Computed values

We ran r2SCAN+rVV10 on rev-vdW-DF2 geometries on one Re atom on suspended single-layer 1H-NbS2 with two vertically aligned S vacancies, one per face (remark: not checked against measurements; noisy, as this method makes the sheet falsely magnetic) and found that its barrier to pass through the sheet from where it lands is 2.31 eV.
We ran binary-encounter-Bethe (BEB) theory on G0W0 levels//ωB97X-D3(BJ) on gaseous SiF4 (name: silicon tetrafluoride) (remark: this method missed its lab check) and found that its peak total electron-impact ionization cross section is 6.49 Å².